Calculated properties

Formula, Symmetry, Theory, Span between the two doping limits [eV]
Al1 Cu2 Ga1 Se4, "I-4, No. 82", "derived from HSE06, and from the study of doping limits (r2SCAN+rVV10, against HSE06's band edges)", 1.28
Cu2 Ga1 In1 Te4, "I-4, No. 82", "derived from HSE06, and from the study of doping limits (r2SCAN, against HSE06's band edges)", 1.02
Cd3In2Se6, R3, "derived from HSE06, and from the study of doping limits (r2SCAN+rVV10, against HSE06's band edges)", 0.87
Ag1 Cu2 S4 Sb1, "I-42m, No. 121", "derived from HSE06, and from the study of doping limits (r2SCAN, against HSE06's band edges)", 1.40